First-principles data

When monoclinic ZrTaMoWSi₈ in P2 is calculated with DFT-PBEsol, the density is 7.524 g/cm³, the mean distance to the nearest neighbour is 2.527 Å, the lattice constant a is 6.009 Å, the lattice constant b is 4.739 Å, the lattice constant c is 6.021 Å and the β of the conventional cell is 91.48 °.
When rhombohedral Al₃In₃WO₁₂ in R3 is calculated with DFT-PBE, the density is 6.175 g/cm³, the mean distance to the nearest neighbour is 1.932 Å, the lattice constant a is 9.376 Å, the lattice constant c is 8.490 Å, the mean distance from In to its 6 nearest neighbours is 2.221 Å and the mean distance from Al to its 6 nearest neighbours is 2.060 Å.
When Sc2In2AlGa3N8 in C2/m is calculated with DFT-PBEsol, the density is 6.595 g/cm³, the mean distance to the nearest neighbour is 2.137 Å, the lattice constant a is 10.66 Å, the lattice constant b is 6.250 Å, the lattice constant c is 6.168 Å and the β of the conventional cell is 125.1 °.
When monoclinic NbW₃S₈ in Pm is calculated with r2SCAN+D3(BJ), the density is 6.729 g/cm³, the mean distance to the nearest neighbour is 2.417 Å, the lattice constant a is 5.759 Å, the lattice constant b is 3.251 Å, the lattice constant c is 11.94 Å and the β of the conventional cell is 95.74 °.
When rhombohedral Ni₃PtAs₈ in R3̄ is calculated with DFT-PBEsol, the density is 8.340 g/cm³, the mean distance to the nearest neighbour is 2.378 Å, the lattice constant a is 8.181 Å, the lattice constant c is 10.00 Å, the mean distance from Pt to its 6 nearest neighbours is 2.480 Å and the mean distance from Ni to its 6 nearest neighbours is 2.378 Å.
When rhombohedral Ti₂AlGaO₆ in R3 is calculated with DFT-PBEsol, the density is 4.866 g/cm³, the mean distance to the nearest neighbour is 1.920 Å, the lattice constant a is 5.024 Å, the lattice constant c is 13.51 Å, the mean distance from Ga to its 6 nearest neighbours is 2.035 Å and the mean distance from Ti to its 6 nearest neighbours is 2.038 Å.
We ran DFT-PBEsol on Fe2SnSi in P-6m2 and found that its density is 7.382 g/cm³, its mean distance to the nearest neighbour is 2.401 Å, its lattice constant a is 5.102 Å, its lattice constant c is 7.738 Å and its mean distance from Sn to its 6 nearest neighbours is 2.545 Å.
When Sc2GaIn3N6 in C2/m is calculated with DFT-PBEsol, the density is 7.001 g/cm³, the mean distance to the nearest neighbour is 2.215 Å, the lattice constant a is 5.558 Å, the lattice constant b is 9.645 Å, the lattice constant c is 5.518 Å and the β of the conventional cell is 109.4 °.